Compound, Space group, Functional, Computed E_gap [eV]
CaYO2(O2), "Cm, No. 8", HSE06 hybrid DFT, 2.13
FrNaBr2, "P4/nmm, No. 129", HSE06 hybrid DFT, 5.10
NaAgAlF6, "P42nm, No. 102", r2SCAN meta-GGA, 0.67
CaYB12, "P4/mmm, No. 123", r2SCAN meta-GGA, 0.00
In2ZrNb2S6, R32, HSE06 hybrid DFT, 0.00
Sr2GaVO6, Fm-3m, r2SCAN meta-GGA, 1.72
La3RuCu, "P-1, No. 2", r2SCAN meta-GGA, 0.00
Sr2Rh2O7, "Fd-3m, No. 227", HSE06 hybrid DFT, 0.00
K2MgPb, "Cmcm, No. 63", HSE06 hybrid DFT, 0.00
β-CaCu, Pnma, r2SCAN meta-GGA, 0.00
HfMoN, P4/nmm, HSE06 hybrid DFT, 0.00
Li3Pu2Br8, "P-1, No. 2", HSE06 hybrid DFT, 0.36
ScAlCO, P63mc, HSE06 hybrid DFT, 2.17
La5As4Se, "C2/m, No. 12", r2SCAN+rVV10, 0.00
Ba2GaRuO6, "Fm-3m, No. 225", r2SCAN meta-GGA, 0.97
BaSr2GeO, "P4/mmm, No. 123", HSE06 hybrid DFT, 0.00
ScOF, P41212, HSE06 hybrid DFT, 6.14
Cs2Zn(CO3)2, "R-3m, No. 166", HSE06 hybrid DFT, 5.24
Y3Pt4Zn2, "C2/m, No. 12", r2SCAN meta-GGA, 0.00
YbICl2, C2/m, HSE06 hybrid DFT, 1.01
Sr2CoTiO6, "P4/mmm, No. 123", r2SCAN+U, 0.00
Ce(IO3)3, P21/c, HSE06 hybrid DFT, 3.15
Sc6MnAs2, "P-62m, No. 189", r2SCAN meta-GGA, 0.00
Na3Ac2BiS6, C2/m, HSE06 hybrid DFT, 3.59